Simulation summary

crystal & space group & case & theory & calculated min. direct gap [eV] \\
\hline
SiGe & Cm & (010) surface, 7.9 Å film, hydrogen-capped & WC & 1.156 \\
O₅RbSr₂Ta & Immm & (010)-oriented surface, film 12.5 angstroms in thickness & r2SCAN+D3(BJ)-ATM & 2.481 \\